Computed values

LaBiIn2O6 (Pmn2_1), biaxial ε∥ = +0.5%, (010) plane by PBEsol → lattice constant a 8.205 Å, lattice constant b 5.973 Å, lattice constant c 5.658 Å, density 8.066 g/cm³, mean distance to the nearest neighbour 2.191 Å, shortest distance from O to its first shell of neighbours 2.151 Å